First-principles data

When osmium on a ruthenium site at a coherent twin boundary (CTB) on (111) in cubic ruthenium (Ru) (Fm3̄m, cubic) is calculated with r²SCAN, the Bader charge of Os at the site nearest the fault plane is -0.10 e, the nearest-neighbour distance of Os at the site closest to the fault plane is 2.635 Å, the Bader charge of Os far from the fault is -0.12 e, the shortest bond length of Os in the bulk-like region away from the fault is 2.675 Å and the relaxation volume far from the fault is 0.5 Å3.